First-principles data

r²SCAN gives Ge2BiSb3Se8 (Cm) (remark: doubtful: the gap is so narrow that the bands may be inverted) an average electron effective mass of 0.11 m0.